Computed values

Within r2SCAN+rVV10, Ba2SmInS5 (space group No. 36) is found to have a heat of formation of -2.04 eV/atom.
Within DFT-r2SCAN, CaAuGa (space group P-6m2) is found to have a heat of formation of -0.75 eV/atom.
Within DFT-r2SCAN, LiCaTa2O6F (space group Imma) is found to have a heat of formation of -3.23 eV/atom.
Within r2SCAN+rVV10, KBa2AcS4 (space group P2/m) is found to have a heat of formation of -2.28 eV/atom.